Formula	Symmetry	Case	Functional	Remark	Result
Co2AgCu	P-6m2	-	DFT (PBEsol)	-	bulk modulus B 171 GPa
molybdenum phosphide (MoP)	P-6m2	-	DFT (PBE)	-	density of electronic states g(E) within roughly 0.2 eV on either side of the Fermi level 0.415 states/eV per atom; mean carrier speed at the Fermi energy 5.892 10⁵ m/s
Mo6SbSe8	R-3	at the lattice parameters of Mo6SbS8	DFT (PBEsol)	-	density of electronic states g(E) within roughly 0.4 eV on either side of the Fermi level 0.364 states/eV per atom
SnPtS4	P2/m	-	DFT (PBE)	-	m_e* 0.48 m0
GaSbSe2Te	-	2D sheet	GLLB-SC	-	calculated minimum vertical band gap 1.149 eV
hcp ruthenium	P6_3/mmc	-	DFT-LDA	-	mean carrier speed at the Fermi energy 6.737 10⁵ m/s
MgCdSSe	P3m1	(10-10) plane strained biaxially by -0.8%	DFT (PBE)	-	static dielectric constant 8.7
h-BN	P63/mmc	-	SCAN	doubtful	hole conductivity effective mass (directional harmonic mean) 0.963 m0